| Formula | Space group | Case | Functional | Remark | Result |
|---|---|---|---|---|---|
| Sc₃AuO₆(100) surface | P1̄, #2 | 9.6 Å thick | DFT-r2SCAN | - | ionisation energy 5.88 eV |
| TaPt(110) surface | P4/mmm, #123 | 17.8 Å thick | r2SCAN+SOC | - | E_surf 2.77 J m⁻² |
| A15 Nb₃Ir | - | - | DFT-HSE06 | - | density of states within about 0.4 eV of the Fermi energy 0.462 states/eV per atom |
| Ti₆PdSn | Pm3̄, #200 | Zr(Ti) center, 1 of 24 replaced | DFT-HSE06 | doubtful: it includes the strain energy of another functional's geometry | substitution energy E_sub 0.18 eV |
| Mg2ScGe | P4/mmm | - | DFT (LDA) | - | density of states within about 0.4 eV of the Fermi energy 0.363 states/eV per atom |
| Mg₂LaPd | Cmcm, #63 | Cd(Mg) center, 1 of 12 replaced | r2SCAN+rVV10 | - | density of states within about 0.4 eV of the Fermi energy 0.528 states/eV per atom |
| Nb₃Zn | Pm3̄n, #223 | Ga(Zn) center, 1 of 8 replaced | SOGGA | - | substitution energy E_sub -0.93 eV |
| AuGaTe2 | P1 | neutral Te vacancy (site 4 of 4), 32-atom cell, from the pure elements | MACE-MPA-0 (machine-learned potential) | doubtful: it includes the strain energy of another functional's geometry | E_f 0.81 eV |